| Crystal | Space group | System | Theory | Strain normal to the (11-20) plane [%] |
|---|---|---|---|---|
| O$_8$SrTiV$_2$ | P$\bar{3}$m1, trigonal | +2.4% biaxial strain in the (11-20) plane | HSE06 hybrid DFT | -1.710 |